{"formula": "AgHfS4Sc", "sg": "Imma", "xc": "LDA", "hole mass (harmonic mean over directions) [m_e]": 0.328}
{"formula": "GeLa3S2", "sg": "Immm", "xc": "HSE06", "density of states within about 0.2 eV of the Fermi level [states/eV per atom]": 0.269}